Computed values

[HSE06] FH4Na5 in C2/m, (100) slab, 9.7 Å thin film: computed band gap = 2.70 eV
[r2SCAN] Pd2Si in P-62m: computed band gap = 0.00 eV [experiment: band gap = 0 eV (a metal, no gap)]
[HSE06] Ca3Ni4In4, (001) film, about 8 Å thick (on the ordered crystal's own axes), with Ga for the outermost In: computed band gap = 0.00 eV
[HSE12] B2NbNi in Pnma, (001) slab, 12.2 Å thin film: computed band gap = 0.00 eV